DFT results

BaPr₂NiO₅ (Immm) by DFT-r2SCAN => density 6.82 g/cm³, energy above competing phases 5 meV/atom